- TiNb₅Ni₉ intermetallic (space group Cm): r2SCAN mean distance from Ti to its 12 nearest neighbours 2.666 Å, mean distance from Nb to its 12 nearest neighbours 2.684 Å
- TiNiAl₆ intermetallic (space group C2): r2SCAN mean distance from Ti to its 12 nearest neighbours 2.776 Å
- Zr₂TiCo₃Cu₆ intermetallic (space group Fmmm): r2SCAN mean distance from Ti to its 12 nearest neighbours 2.619 Å